## low-density amorphous InGaZnO4 (5.24 g/cm³), Zn atom (bonded to 4 O at 1.97 to 2.12 Å), melt-quench model no. 6, without defects
r2SCAN with semicore states results
remark: such values missed their lab check; a learned potential made the glass
quadrupole coupling C_Q of ⁶⁷Zn: 35.6 MHz